{"formula": "unsupported (111) nanosheet comprising 5 cationic layers of c-ZrO₂ (Fm-3m)", "case": "H₂O uptake: 4 per 45 Å² per face", "xc": "r²SCAN+rVV10", "remark": "not checked against measurements", "energy of the crystal that it was cut from relative to the bulk monoclinic (P21/c) phase [meV per cation]": 138.1}